First-principles data

* Mo(110) with a (2×1) overlayer of 0.5 ML O in threefold hollow sites, reaction Ru(tmm)(CO)3 → Ru(tmm)(CO)2* + CO* (Ru(tmm)(CO)3 = tricarbonyl(trimethylenemethane)ruthenium), at a gas pressure of 10 Pa, in a 1.12 nm² simulation cell: transition-state theory on rev-vdW-DF2//r2SCAN+rVV10 (remark: this method missed its lab check on sticking probabilities; a lower, reacted state exists; the product can fall back, so it assumes a further step that takes 1 s) common logarithm of the net per-site reaction rate in s⁻¹ at 150 °C, competition from other reactions ignored -4.9, common logarithm of the net per-site reaction rate in s⁻¹ at 250 °C, competition from other reactions ignored -6.9, common logarithm of the net per-site reaction rate in s⁻¹ at 350 °C, competition from other reactions ignored -8.2, common logarithm of the net per-site reaction rate in s⁻¹ at 450 °C, competition from other reactions ignored -9.2
* bare Cu(111), reaction Ru(tmm)(CO)3 → Ru(tmm)(CO)2* + CO* (Ru(tmm)(CO)3 = tricarbonyl(trimethylenemethane)ruthenium) at a full inhibitor layer of isopropanol (bound by iPrOH → C3H7O* + ½ H2; 3.4 per nm²), less one molecule per cell,, 1.48 nm² cell, gas at 10 Pa: transition-state theory on rev-vdW-DF2//r2SCAN+rVV10 (remark: not checked against measurements; from a constrained structure, not a true saddle; the inhibitors move aside, over an unknown barrier; the top may be a constrained point on the way into the layer; with estimated vibrations) Arrhenius Ea of the reaction from the adsorbed state at 250 °C 0.38 eV, log10 of the surface reaction rate constant relative to the adsorbed state, k in s⁻¹, T = 250 °C 8.9, log10(k_rev/s⁻¹) at 250 °C 3.9, base-10 logarithm of the per-site forward rate in s⁻¹ at 250 °C, assuming no reverse reaction -6.6
* amorphous SiO2 with 4.1 OH/nm², MoO2Cl2 adsorbed on a full inhibitor layer of octylphosphonic acid (bound by OctPO3H2 + OH* → PC8H18O3* + H2O; 4.1 per nm²), at a gas pressure of 10 Pa, in a 1.45 nm² simulation cell: transition-state theory on rev-vdW-DF2//r2SCAN+rVV10 (remark: not checked against measurements; one patch of a glass that a learned potential made; the slab has a lower form; with estimated vibrations) log10(equilibrium coverage) of the molecularly adsorbed species at 400 °C, as a fraction of sites and with reactions neglected -10.0
* amorphous HfO2 with 6.7 OH/nm², reaction O-H* + Hf(NMe2)4 → O-Hf(NMe2)3* + HNMe2 (Hf(NMe2)4 = tetrakis(dimethylamido)hafnium) at a full inhibitor layer of phenylphosphonic acid (bound by PhPO3H2 + OH* → PC6H5O3* + H* + H2O; 3.3 per nm²), 1.19 nm² surface unit cell: r2SCAN+rVV10 (remark: one patch of a glass that a learned potential made) Bader atomic charge of the O atom taking part in the reaction, at the transition state -1.34 e, Bader atomic charge of the H atom taking part in the reaction, at the transition state 0.56 e, Bader atomic charge of the Hf atom taking part in the reaction, at the transition state 2.46 e, Bader atomic charge of the N atom taking part in the reaction, at the transition state -1.25 e
* θ-TaN(0001), with a full layer of NH in the places of the next N, reaction N-H* + MoO2Cl2 → N-MoOCl2(OH)*, 0.89 nm² cell: RPBE//r2SCAN+rVV10 (remark: r2SCAN+rVV10 missed its lab check on barriers; its electronic state is in doubt) transition-state energy referenced to the reactants at infinite separation 1.20 eV
* bare TiN(100), reaction MoO2Cl2 → MoO2Cl* + Cl* at a full inhibitor layer of p-toluidine (bound by toluidine → C7H8N* + ½ H2; 5.6 per nm²), 1.78 nm² cell: r2SCAN+rVV10 (remark: not checked against measurements; from a constrained structure, not a true saddle; the inhibitors move aside, over an unknown barrier) transition-state energy referenced to the reactants at infinite separation 3.47 eV, activation energy from the adsorbed state 3.99 eV, shift of the transition-state energy by the inhibitor, inhibited less uninhibited surface, each at its best site 7.42 eV
* Ru (0001), bare, reaction HfCl4 → HfCl3* + Cl* at a full inhibitor layer of 1,2-ethanedithiol (bound by ethanedithiol → C2H5S2* + ½ H2; 3.2 per nm²), less one molecule per cell,, 1.57 nm² surface unit cell: rev-vdW-DF2//r2SCAN+rVV10 (remark: not checked against measurements) ΔEr for forming the adsorbed products from the non-interacting reactants -2.62 eV
* amorphous MoO3, OH coverage 4.1 nm⁻² (native MoOx model), tetrakis(dimethylamido)hafnium adsorbed on a full inhibitor layer of bis(dimethylamino)dimethylsilane (bound by SiMe2(NMe2)2 + H* → SiC4H12N* + C2H7N; 2.0 per nm²), at a gas pressure of 10 Pa, in a 1.46 nm² simulation cell: transition-state theory on HSE06-D3(BJ)//r2SCAN+rVV10 (remark: not checked against measurements; one patch of a glass that a learned potential made; with estimated vibrations) log10(equilibrium coverage) of the molecularly adsorbed species at 250 °C, as a fraction of sites and with reactions neglected -5.9
* amorphous Al2O3 with 7.2 OH/nm², (cyclopentadienyl)indium adsorbed on a full inhibitor layer of aniline (bound by aniline + OH* → C6H6N* + H2O; 4.5 per nm²), less one molecule per cell,, 1.11 nm² surface unit cell: transition-state theory on HSE06-D3(BJ)//r2SCAN+rVV10 (remark: not checked against measurements; one patch of a glass that a learned potential made; the slab has a lower form; with estimated vibrations) Arrhenius Ea for molecular desorption at 250 °C 0.37 eV, base-10 logarithm of the rate constant for desorption of the intact molecule in s⁻¹ at 150 °C 11.6, base-10 logarithm of the rate constant for desorption of the intact molecule in s⁻¹ at 250 °C 12.5, base-10 logarithm of the rate constant for desorption of the intact molecule in s⁻¹ at 350 °C 13.1
* W (110), bare, reaction MoO2Br2 → MoO2Br* + Br* at a full inhibitor layer of (dimethylamino)trimethylsilane (bound by SiMe3(NMe2) → SiC5H14N* + ½ H2; 2.0 per nm²), 1.48 nm² surface unit cell: r2SCAN+rVV10 (remark: not checked against measurements; a higher saddle may lie on the way) transition-state energy referenced to the reactants at infinite separation -4.30 eV, activation energy from the adsorbed state 0.37 eV, shift of the transition-state energy by the inhibitor, inhibited less uninhibited surface, each at its best site 1.26 eV
* bare W-terminated (0001) WC, reaction Ru(tmm)(CO)3 → Ru(tmm)(CO)2* + CO* (Ru(tmm)(CO)3 = tricarbonyl(trimethylenemethane)ruthenium), at a gas pressure of 10 Pa, in a 0.88 nm² simulation cell: transition-state theory on rev-vdW-DF2//r2SCAN+rVV10 (remark: this method missed its lab check on sticking probabilities; a lower path may exist; the adsorbed molecule has a nearly broken bond; the product can fall back, so it assumes a further step that takes 1 s) common logarithm of the net per-site reaction rate in s⁻¹ at 150 °C, competition from other reactions ignored -2.9, common logarithm of the net per-site reaction rate in s⁻¹ at 250 °C, competition from other reactions ignored -2.2, common logarithm of the net per-site reaction rate in s⁻¹ at 350 °C, competition from other reactions ignored -1.7, common logarithm of the net per-site reaction rate in s⁻¹ at 450 °C, competition from other reactions ignored -1.4
* m-ZrO2(-111) hydroxylated with 4.5 bridging OH nm⁻², tetrakis(dimethylamido)zirconium adsorbed on a full inhibitor layer of aniline (bound by aniline + OH* → C6H6N* + H2O; 2.3 per nm²), 1.33 nm² surface unit cell: rev-vdW-DF2//r2SCAN+rVV10 (remark: not checked against measurements) non-dissociative adsorption energy (negative if bound) -0.84 eV
* Si(100)-(2×1), with one H on each dimer atom, carrying the product of Si-H* + Ru(tmm)(CO)3 → Si-Ru(CO)3(tmm·H)*, reaction Ru(CO)3(tmm·H)* + H2 → Ru(CO)2(tmm·H)(H2)* + CO, at a gas pressure of 10 Pa, in a 1.18 nm² simulation cell: transition-state theory on r2SCAN+rVV10 (remark: not checked against measurements; from a constrained structure, not a true saddle; the precursor's own reaction is doubtful; with estimated vibrations) log₁₀ of the Arrhenius prefactor for the surface reaction starting from the adsorbed state, in s⁻¹, at 250 °C 10.2, log10 of the surface reaction rate constant relative to the adsorbed state, k in s⁻¹, T = 250 °C -3.3
* hydroxylated hexagonal La2O3(0001), with 10.0 OH per nm², reaction MoCl5 → MoCl4* + Cl* at a full inhibitor layer of aniline (bound by aniline + OH* → C6H6N* + H2O; 3.3 per nm²), less one molecule per cell,, 1.20 nm² cell, gas at 10 Pa: transition-state theory on rev-vdW-DF2//r2SCAN+rVV10 (remark: not checked against measurements; a surface atom is drawn up, over an unknown barrier; from a constrained structure, not a true saddle; other bonds change too; the slab has a lower form; the surface has many forms, and lower ones may exist; with estimated vibrations) log10 of the reaction probability per surface collision at 400 °C 0.0
* H-capped germanium (100)-(2×1) surface, one H on each atom of the dimers, reaction Ge-H* + MoF6 → Ge-F* + MoHF5, 1.28 nm² surface unit cell: HSE06-D3(BJ)//r2SCAN+rVV10 (remark: not checked against measurements) ΔEr for forming the adsorbed products from the non-interacting reactants -0.03 eV, energy of the separated products relative to the separated reactants 0.74 eV, desorption energy E_des of the gas-phase product 0.77 eV
* amorphous WO3 with 4.1 OH per nm² (a model of tungsten's native oxide), dicarbonyl(methylcyclopentadienyl)(nitrosyl)molybdenum adsorbed, 1.46 nm² cell, gas at 10 Pa: transition-state theory on optB88-vdW//r2SCAN+rVV10 (remark: not checked against measurements; one patch of a glass that a learned potential made) log10(equilibrium coverage) of the molecularly adsorbed species at 250 °C, as a fraction of sites and with reactions neglected -5.3
* Ru(chd)(CO)2*-decorated amorphous Ta2O5 (4.7 OH per nm²), made by Ru(chd)(CO)3 → Ru(chd)(CO)2* + CO, reaction Ru(chd)(CO)2* + H2 → Ru(chd)(CO)(H2)* + CO, 1.27 nm² surface unit cell: ωB97M-V//r2SCAN+rVV10 (remark: not checked against measurements; one patch of a glass that a learned potential made; the precursor's own reaction is doubtful; the slab has a lower form) ΔEr for forming the adsorbed products from the non-interacting reactants 0.74 eV, energy of the separated products relative to the separated reactants 1.10 eV, desorption energy E_des of the gas-phase product 0.36 eV
* H/4H-SiC(0001) (one H on every first-layer Si), MoF6 adsorbed, 0.98 nm² surface unit cell: optB88-vdW//r2SCAN+rVV10 (remark: not checked against measurements; an electron probably moves on adsorption; on the hexagonally stacked one of this polytype's two terraces) non-dissociative adsorption energy (negative if bound) -0.30 eV
* β-Si3N4(0001) with 6.0 Si-H and 6.0 NH per nm², reaction Si-H* + MoCl5 → Si-Cl* + MoHCl4, 1.50 nm² cell: rev-vdW-DF2//r2SCAN+rVV10 (remark: r2SCAN+rVV10 missed its lab check on barriers; includes a rearrangement of the surface; the adsorbed molecule has a nearly broken bond) activation energy from the adsorbed state 0.83 eV
* Si0.5Ge0.5(100)-(2×1), with one H on each dimer atom, reaction Ge-H* + MoO2Cl2 → Ge-Cl* + MoHO2Cl, 1.22 nm² cell: rev-vdW-DF2//r2SCAN+rVV10 (remark: r2SCAN+rVV10 missed its lab check on barriers; one random arrangement of the alloy) activation energy from the adsorbed state 0.78 eV, transition-state energy referenced to the reactants at infinite separation 0.40 eV
* Pt (111), bare, reaction Ru(tmm)(CO)3 → C7H5O3Ru* + H* (by C-H scission; Ru(tmm)(CO)3 = tricarbonyl(trimethylenemethane)ruthenium) at a full inhibitor layer of butylphosphonic acid (bound by BuPO3H2 → PC4H10O3* + ½ H2; 4.8 per nm²), at a gas pressure of 10 Pa, in a 1.67 nm² simulation cell: transition-state theory on r2SCAN+rVV10 (remark: not checked against measurements; from a constrained structure, not a true saddle; the final products' energy is unknown; with estimated vibrations) common logarithm of the net per-site reaction rate in s⁻¹ at 150 °C, competition from other reactions ignored -59.5, common logarithm of the net per-site reaction rate in s⁻¹ at 250 °C, competition from other reactions ignored -48.5, common logarithm of the net per-site reaction rate in s⁻¹ at 350 °C, competition from other reactions ignored -41.0